Computed values

Formula	Symmetry	Case	Theory	Remark	Substitution energy [eV]
monoclinic CaAl2O4	No. 11	substitutional Re impurity at the Al site (site 1 of 2), 1 out of 8	r²SCAN	doubtful	7.2
Nb2WS4Se2	-	substitutional P impurity at the Se site in a sheet, 1 out of 8	r²SCAN	-	1.5
γ-MoC	No. 187	substitutional N impurity at the C site, 1 out of 18	r²SCAN	-	-1.3
orthorhombic Cu2ZnSnO4	No. 25	substitutional In impurity at the Cu site (site 1 of 2), 1 out of 8	r2SCAN+D3(BJ)-ATM	-	-1.4
tetragonal TiTa2	No. 139	substitutional Hf impurity at the Ta site, 1 out of 18	r²SCAN	-	0.2
ScIrGa	Pnma	Pb substituting for Ga, 1 in 8	LDA	doubtful: it includes the strain energy of another functional's geometry	1.5
monoclinic ScHfZr2N	No. 10	substitutional W impurity at the Zr site, 1 out of 12	mBEEF	doubtful: it includes the strain energy of another functional's geometry	1.8
rhombohedral Sc2Rh4ZnSn	No. 166	substitutional In impurity at the Zn site, 1 out of 4	HSE06	doubtful: it includes the strain energy of another functional's geometry	0.0
W4C3	I4/mmm	P substituting for C (site 2 of 2), 1 in 15	GGA-PBEsol	-	1.7
monoclinic AgSbO3	No. 12	substitutional Bi impurity at the Sb site, 1 out of 6	PET-OMAD-S (machine-learned potential)	-	2.0
tetragonal Ba2Pd4AuGe3	No. 115	substitutional Zn impurity at the Au site, 1 out of 4	PET-MAD-S 1.6 (machine-learned potential)	-	-0.5
orthorhombic In3Ga3As2Sb4	No. 25	substitutional Zn impurity at the Ga site (site 1 of 3), 1 out of 6	GGA-PBEsol	-	0.4
rhombohedral SrCa2Pt9	No. 166	substitutional Ta impurity at the Sr site, 1 out of 4	GGA-PBEsol	-	2.5
Zr4AuGe	P4/mcc	Bi substituting for Ge, 1 in 4	HSE06	doubtful: it includes the strain energy of another functional's geometry	1.3
tetragonal SrLa2Bi9	No. 123	substitutional Mg impurity at the Bi site (site 2 of 4), 1 out of 18	AM05	doubtful: it includes the strain energy of another functional's geometry	0.0
tetragonal Sc3NiAu2	No. 123	substitutional Cu impurity at the Au site, 1 out of 8	LDA	doubtful: it includes the strain energy of another functional's geometry	1.1
cinnabar (HgS)	No. 154	substitutional Sn impurity at the S site, 1 out of 12	r2SCAN+D3(BJ)	-	1.9
cubic UNi4In	No. 216	substitutional Ge impurity at the In site, 1 out of 4	r²SCAN	doubtful: it includes the strain energy of another functional's geometry	-0.6
stibnite Sb2S3	No. 62	substitutional Be impurity at the Sb site (5-fold site), 1 out of 16	MACE-MPA-0 (machine-learned potential)	doubtful: it includes the strain energy of another functional's geometry	-0.4
orthorhombic FrRb4H5	No. 71	substitutional O impurity at the H site (site 1 of 3), 1 out of 15	r2SCAN+D4	-	-1.3
braggite (PdPt3S4)	-	substitutional I impurity at the S site, 1 out of 16	r²SCAN	-	2.3
rhombohedral ThCdNAs	No. 166	substitutional S impurity at the N site, 1 out of 8	r2SCAN+D4	-	0.4
Nb2AsP	C2	Mo substituting for Nb (site 5 of 5), 1 in 16	HSE06	doubtful: it includes the strain energy of another functional's geometry	1.2
tetragonal La4Sb3Bi	No. 139	substitutional Te impurity at the Sb site (site 2 of 2), 1 out of 12	r²SCAN	-	-1.1
monoclinic NbSi3C4	No. 6	substitutional Ge impurity at the C site (site 1 of 8), 1 out of 16	mBEEF	doubtful: it includes the strain energy of another functional's geometry	3.5
tetragonal K5PdO2I	No. 123	substitutional Sr impurity at the K site (14-fold site), 1 out of 20	MACE-MPA-0 (machine-learned potential)	-	-0.7
rhombohedral ordered YP0.8Sb0.2	No. 166	substitutional C impurity at the P site (site 1 of 2), 1 out of 12	MACE-MPA-0 (machine-learned potential)	-	3.3
monoclinic NbTeBr3	No. 13	substitutional As impurity at the Te site, 1 out of 8	rVV10	-	0.6
tetragonal ordered AlAs0.75Sb0.25	No. 121	substitutional Sn impurity at the Sb site, 1 out of 4	r²SCAN	-	1.6
tetragonal CdF2	No. 136	substitutional In impurity at the Cd site, 1 out of 8	GGA-PBEsol	-	-0.1
rock-salt GaTe	No. 225	substitutional N impurity at the Te site, 1 out of 16	PET-OMat-S (machine-learned potential)	-	1.3
Sc3RhGa3Si2	P31m	La substituting for Sc, 1 in 9	SOGGA	doubtful: it includes the strain energy of another functional's geometry	0.9